First-principles data

crystal  system  experimental value  functional  remark  result
zinc blende AlP  -  electronic permittivity 7.56, refractive index 3 (zincblende, at 500 nm)  PBEsol+D3(BJ)  -  ⟨ε$_{∞}$⟩ 8.336; direction-averaged n(0) 2.887; signed birefringence (n$_{ε}$ − n$_{ω}$) 0.000
4H-ZnSe  under biaxial strain of +1.2% in the (0001) plane  unstrained ZnSe (F-43m): refractive index 2.4 (at 2500 nm); unstrained ZnSe (phase not stated): electronic permittivity 5.9 (optical dielectric constant)  DFT (PBEsol)  doubtful  ⟨ε$_{∞}$⟩ 7.416; direction-averaged n(0) 2.723